{"formula": "SiH2F2 on Si-terminated tetragonal WSi2(112)", "xc": "detailed balance with unit sticking on rev-vdW-DF2", "remark": "this method missed its lab check on binding energies", "log10(k_des/s⁻¹) at 200 °C": 12.9, "log10(k_des/s⁻¹) at 300 °C": 13.2, "log10(k_des/s⁻¹) at 400 °C": 13.3}
{"formula": "amorphous Si3N4 film surface with NH2 and NH site densities of 4.3 and 4.3 nm⁻², respectively", "case": "reaction N-H* + Hf(MeCp)2Me2 → N-Hf(MeCp)2Me* + CH4 (Hf(MeCp)2Me2 = dimethylbis(methylcyclopentadienyl)hafnium) at a full inhibitor layer of acetic acid (bound by AcOH + NH2* → C2H3O2* + NH3; 4.3 per nm²), less one molecule per cell,, 1.16 nm² cell", "xc": "optB88-vdW//r2SCAN+rVV10", "remark": "not checked against measurements; its edge-sharing tetrahedra may be unusually reactive; one patch of a glass that a learned potential made; the slab has a lower form", "energy of the transition state with respect to the separated reactants [eV]": 0.67, "shift of the transition-state energy by the inhibitor, inhibited less uninhibited surface, each at its best site [eV]": 0.66, "E(adsorbed products) − E(separated reactants) [eV]": -1.08, "ΔE_r for non-interacting reactants going to non-interacting products [eV]": -0.80}